Crystal; Space group; Method; Theoretical energy gap [eV]
Tl₂AuBr₄; P4/mmm; DFT-HSE06; 1.32
TiNbO₄; I4₁md; DFT-HSE06; 1.49
Rb₂NaFeF₆; Fm-3m; DFT-HSE06; 5.30
MoTe₃SeBr; P-1; r2SCAN+rVV10; 1.12